CsSnI3 [Cmcm] by DFT (r2SCAN) -> crystallographic density Dx 4.61 g/cc, decomposition energy (negative if stable) 14 meV atom⁻¹, cohesive energy 2.60 eV per atom
cubic Mg16LaLi12 [I-43m] by DFT (r2SCAN) -> crystallographic density Dx 1.57 g/cc, cohesive energy 1.74 eV per atom, DOS at EF 0.365 per eV per atom
cubic SnNiCe [F-43m] by DFT (PBE) -> crystallographic density Dx 7.72 g/cc, cohesive energy 4.73 eV per atom
hexagonal Pt6Ir3Ca2B6 [P6/mmm] by DFT (r2SCAN) -> crystallographic density Dx 12.79 g/cc, cohesive energy 6.20 eV per atom, DOS at EF 0.26 per eV per atom
ZrMnFePt5 [I4mm] by DFT (r2SCAN) -> crystallographic density Dx 15.94 g/cc, decomposition energy (negative if stable) 47 meV atom⁻¹, cohesive energy 6.04 eV per atom, DOS at EF 0.40 per eV per atom
monoclinic ThFeI5Br [Cc] by r2SCAN+U -> crystallographic density Dx 4.88 g/cc, decomposition energy (negative if stable) 20 meV atom⁻¹
In2Te3 [P21/c] by r2SCAN+rVV10 -> crystallographic density Dx 5.41 g/cc, decomposition energy (negative if stable) 32 meV atom⁻¹, cohesive energy 2.95 eV per atom; vs measured: In2Te3 (F-43m): cohesive energy 2.72 eV per atom (heats of formation); In2Te3 (α, F-43m): density 5.79 g/cm³ (300 K)
monoclinic Hg2TeCl2 [P21/m] by r2SCAN+rVV10 -> crystallographic density Dx 6.82 g/cc, decomposition energy (negative if stable) 51 meV atom⁻¹, cohesive energy 1.92 eV per atom
MnCr2CN2 [P3m1] by DFT (PBE) -> crystallographic density Dx 6.87 g/cc, decomposition energy (negative if stable) 79 meV atom⁻¹, cohesive energy 5.37 eV per atom, DOS at EF 0.72 per eV per atom
FeB2 [Pnma] by DFT (r2SCAN) -> crystallographic density Dx 6.06 g/cc, cohesive energy 5.82 eV per atom
hexagonal Zr5Sb3 [P63/mcm], non-spin-polarized by DFT (r2SCAN) -> crystallographic density Dx 7.55 g/cc, cohesive energy 5.26 eV per atom, DOS at EF 1.162 per eV per atom
NdTaS3 [Pma2] by DFT (PBE) -> crystallographic density Dx 6.72 g/cc, decomposition energy (negative if stable) 41 meV atom⁻¹, DOS at EF 0.14 per eV per atom
triclinic LiOH [P1] by r2SCAN+rVV10 -> crystallographic density Dx 1.74 g/cc, decomposition energy (negative if stable) 44 meV atom⁻¹, cohesive energy 3.89 eV per atom; vs measured: LiOH (P4/nmm): density 1.46 g/cm³ (293 K), cohesive energy 1111.1 kJ/mol, or 3.8387 eV per atom (standard enthalpy of atomisation at 298 K)
orthorhombic HBO2 [P212121] by DFT (r2SCAN) -> crystallographic density Dx 2.64 g/cc, decomposition energy (negative if stable) 41 meV atom⁻¹, cohesive energy 5.52 eV per atom; vs measured: HBO2 (cubic, P-43n): density 2.487 g/cm³ (single crystal)
orthorhombic Au3CsS2 [Cmcm] by r2SCAN+rVV10 -> crystallographic density Dx 6.84 g/cc, cohesive energy 3.53 eV per atom
monoclinic C5H3NCl4 [Cm] by r2SCAN+D4 -> crystallographic density Dx 1.68 g/cc, decomposition energy (negative if stable) 262 meV atom⁻¹
orthorhombic BiAgCs2 [Cmcm] by r2SCAN+rVV10 -> crystallographic density Dx 5.93 g/cc, decomposition energy (negative if stable) 92 meV atom⁻¹, cohesive energy 2.15 eV per atom, DOS at EF 0.08 per eV per atom
tetragonal CuBS2 [I-42d] by DFT (PBE) -> crystallographic density Dx 4.02 g/cc, cohesive energy 4.32 eV per atom
orthorhombic CdBiS2Cl [Pnma] by DFT (PBE) -> crystallographic density Dx 5.62 g/cc, decomposition energy (negative if stable) 12 meV atom⁻¹, cohesive energy 2.82 eV per atom
orthorhombic MoTiHf [Cmcm] by DFT (PBE) -> crystallographic density Dx 9.78 g/cc, decomposition energy (negative if stable) -13 meV atom⁻¹, cohesive energy 6.10 eV per atom, DOS at EF 1.16 per eV per atom
monoclinic Mn4CaO8 [Cm] by r2SCAN+U -> crystallographic density Dx 4.48 g/cc, decomposition energy (negative if stable) 7 meV atom⁻¹
orthorhombic FeMgKH7 [Cmme] by DFT (PBE) -> crystallographic density Dx 2.11 g/cc, decomposition energy (negative if stable) -14 meV atom⁻¹, cohesive energy 2.50 eV per atom
triclinic NbSiS2Br6 [P-1] by r2SCAN+rVV10 -> crystallographic density Dx 3.64 g/cc, decomposition energy (negative if stable) 10 meV atom⁻¹, cohesive energy 3.60 eV per atom
CoSiF8 [C2/m] by r2SCAN+U -> crystallographic density Dx 3.45 g/cc, decomposition energy (negative if stable) 60 meV atom⁻¹
monoclinic Zn2(Se2)2·11H2O [P21] by r2SCAN+rVV10 -> crystallographic density Dx 2.35 g/cc, decomposition energy (negative if stable) 36 meV atom⁻¹, cohesive energy 3.44 eV per atom
CsRbCr2Br6 [P21] by r2SCAN+rVV10 -> crystallographic density Dx 4.30 g/cc, decomposition energy (negative if stable) 18 meV atom⁻¹, cohesive energy 3.23 eV per atom
Mg2PdH [I4/mcm] by DFT (PBE) -> crystallographic density Dx 4.41 g/cc, decomposition energy (negative if stable) 74 meV atom⁻¹, cohesive energy 2.62 eV per atom, DOS at EF 0.23 per eV per atom
monoclinic Sr2SiO6C [P21] by DFT (r2SCAN) -> crystallographic density Dx 3.79 g/cc, decomposition energy (negative if stable) 49 meV atom⁻¹, cohesive energy 6.11 eV per atom
tetragonal AlSbO4 [P-421m] by DFT (PBE) -> crystallographic density Dx 5.54 g/cc, cohesive energy 5.13 eV per atom
monoclinic BeSiO4H2 [P21] by r2SCAN+rVV10 -> crystallographic density Dx 2.32 g/cc, cohesive energy 5.34 eV per atom
orthorhombic NiKRbP2 [Cmcm] by DFT (r2SCAN) -> crystallographic density Dx 3.23 g/cc, decomposition energy (negative if stable) -12 meV atom⁻¹, cohesive energy 3.19 eV per atom
monoclinic Fe2AgO4 [C2/m] by r2SCAN+U -> crystallographic density Dx 4.91 g/cc, decomposition energy (negative if stable) 144 meV atom⁻¹, DOS at EF 0.24 per eV per atom